Compound & Symmetry & Case & Functional & Remark & Result \\
\hline
a-InGaO (In:Ga = 1:5) & - & O atom (bonded to 3 Ga; 3.17 Å from the defect) at an O vacancy (charge +2; the missing O was bonded to 1 In and 2 Ga; nearest metals In at 2.3 Å, Ga at 2.5 Å, Ga at 2.9 Å, Ga at 3.1 Å and Ga at 3.3 Å) & r2SCAN & such values missed their lab check; a learned potential made the glass; includes a lasting rearrangement of the glass & ¹⁷O C_Q 4.81 MHz; η$_Q$ 0.53 \\
Si$_{0.5}$Ge$_{0.5}$ biaxially strained to match the underlying Si(001) substrate & - & Ge atom (bonded to 2 Si at 2.41 to 2.49 Å and 1 Ge at 2.47 Å; 2.0 Å from the defect's centre; 6.2 Å into the Si0.5Ge0.5 from the interface) at a Ge vacancy (charge -1; spin moment 1 μB; 4.9 Å into the Si0.5Ge0.5 from the interface) in a stack & HSE06 & one small model of the interface & ground-state Ge partial charge from intrinsic atomic orbitals -0.19 e \\
tetragonal SrTiO3 & I4/mcm & Au on Ti's site, charge 0, spin 1/2, about C1 symmetry, nucleus: Sr with 12 O at 2.62 to 2.97 Å, 3.38 Å from the atom with the most spin & DD-PBE0 on HSE06 geometries & this charge is never the stable one; some of the distortion may be the host's own & electric quadrupole coupling constant of strontium-87 9.40 MHz; N↑ − N↓ in the atom's Voronoi cell -0.001 electrons \\
cubic BN (boron nitride) & F$\bar{4}$3m & carbon at the boron position adjacent to oxygen at the nitrogen position (C$_{\mathrm{B}}$–O$_{\mathrm{N}}$), charge -1, spin 1/2, about Cs symmetry, nucleus: C with 2 N at 1.43 Å and 1 B at 1.58 Å, part of the defect and with the most spin & r²SCAN on HSE06 geometries & in a test radical the isotropic part was over 25% off the all-electron value & ¹³C isotropic hyperfine parameter a$_{iso}$ 368 MHz; ¹³C anisotropic hyperfine parameter b (A∥ = a + 2b) 80.6 MHz \\